Calculated properties

Within r2SCAN, substitutional Cu on the Co site at the coincidence-site interface of Si-terminated CoSi2(111) and Si-terminated 3C-SiC(111) (substitutional at the Co site under greatest compression, 1.10 nm² per solute, 9:13 supercell matching, rotation 13.9°, in-plane strain in SiC of 1.5% and 1.5%) (remark: not checked against measurements; an idealized interface, with no sites tried inside the SiC) is found to have a segregation energy from a substitutional site in bulk CoSi2 (negative if bound) of 0.31 eV.
Al substituting for Co at the coincidence interface of Si-terminated CoSi2(111) with N-terminated wurtzite AlN(000-1) (substitutional at the Co site under greatest compression, 1.10 nm² per solute, 9:13 supercell matching, rotation 13.9°, in-plane strain in AlN of 0.7% and 0.7%) was studied in r2SCAN (remark: not checked against measurements; an idealized interface, with no sites tried inside the AlN), where its segregation energy from a substitutional site in bulk CoSi2 (negative if bound) equals 0.72 eV.
Within r2SCAN, Sb substituting for Si at the coincidence interface of Si-terminated CoSi2(111) with Ta-terminated WC-type TaN(0001) (substituting on the most open Si site, one solute atom per 0.86 nm², matched at 7:12 surface cells, rotated by 10.9°, TaN strained by -2.2% and -2.2%) (remark: not checked against measurements; an idealized interface, with no sites tried inside the TaN) is found to have a segregation energy from a substitutional site in bulk CoSi2 (negative if bound) of 0.10 eV.
Cu replacing Si at the coincidence-lattice interface between Ti(0001) and Si-terminated CoSi2(111) (areal solute density 1/0.86 nm⁻², commensurate 7:12 surface cells, θ = 10.9°, ε(Ti) = -2.2%, -2.2%) was studied in r2SCAN (remark: not checked against measurements; an idealized interface, with no sites tried inside the Ti; the partner has distorted; the host has moments that may be an artifact; the interface was relaxed in a higher electronic state), where its segregation energy from a substitutional site in bulk CoSi2 (negative if bound) (most stable site) equals -0.31 eV.
zinc substituted for silicon at the coincidence interface between silicon-terminated CoSi2(111) and beta-Si3N4(0001) (area per solute 0.49 nm², supercell with 4:1 surface cells, rotation angle 0°, in-plane strains in Si3N4 of -1.2% and -1.2%) was studied in RPBE (remark: not checked against measurements; an idealized interface, with no sites tried inside the Si3N4; depends on the coverage, as the cell is narrow), where its segregation energy from a substitutional site in bulk CoSi2 (negative if bound) (most stable site) equals -0.27 eV.